NiPt5Co4 in P2/m / PET-OMat-S (machine-learned potential) / lowest optical phonon at the zone centre (negative if imaginary): 53.04 cm⁻¹
ZnPt5Fe2 in I4/mmm, magnetic moments reversed on every other (110) plane / r²SCAN / calculated band gap: 0.00 eV
RuCo2IrSi4 in Pmmm / TPSS / density of states within about 0.2 eV of the Fermi level: 0.416 states/eV per atom
Nb3TeSe5 in Cm / r²SCAN (remark: doubtful: it includes the strain energy of another functional's geometry) / formation energy: -0.89 eV/atom